Calculations on the reaction MoCp(CO)2(NO)(g) + 17/18 O3(g) → Mo(s) + 5/6 CpH(g) + 2 CO2(g) + 5/6 CO(g) + NO(g) with ωB97M-V with measured sublimation enthalpies (remark: this method missed its lab check) yield a ΔH(298 K) of reaction of -7.18 eV. With RPBE on r2SCAN+rVV10 geometries, we obtain for a shorted capacitor of wurtzite Al0.67Sc0.33N (0001) between Pt(111) electrodes (8 cation planes thick, ordered alloy with zigzag chains of the rarer cation, at -2% biaxial strain, fcc Pt strained to fit the film, abrupt single-domain model) (remark: the same calculation in HSE06 missed its lab check) an electron Schottky barrier height with polarization pointing away from the interface of 1.87 eV, an n-type Schottky barrier with polarisation pointing towards the interface of 2.25 eV, an E$_{F}$ − E$_{V}$ at the interface that the polarisation points away from of 1.37 eV and a hole Schottky barrier height with polarization pointing toward the interface of 1.00 eV. Calculations on an In atom (with a share of the trapped electrons; neighbours O at 2.15, 2.17, 2.18 and 2.52 Å; nearest metal In at 2.77 Å; 2.07 Å from the defect) at an O vacancy holding one H (charge -1; as H on metal; the missing O was bonded to 2 In and 1 Ga; nearest metals In at 1.4 Å, In at 2.1 Å, Ga at 2.7 Å, Ga at 3.2 Å and Zn at 3.2 Å) in InGaZnO$_{4}$ (amorphous, low density, 5.53 g/cm³) with HSE06 on r2SCAN geometries (remark: such values missed their lab check, which had only other elements; a learned potential made the glass; it may ionize in a larger cell; metals trap two of the electrons, and in HSE06 such forms are almost never as stable as charge +1) yield an indium-115 quadrupolar coupling C_Q of -337 MHz and an asymmetry parameter η of the electric field gradient tensor of 0.47. With r2SCAN+rVV10, we obtain for bis(cyclopentadienyl)cobalt adsorbed on Cu$_{2}$O(100) slab with 5.6 bridge-bonded OH per nm² (native Cu oxide model) (surface cell area 1.43 nm²) a shortest H–Cu distance between the molecule and the surface (H in the molecule, Cu in the surface) of 2.49 Å, a maximum relative elongation of the molecule's Co–C bonds on adsorption of 3 % and a Bader charge of the adsorbate of 0.00 e.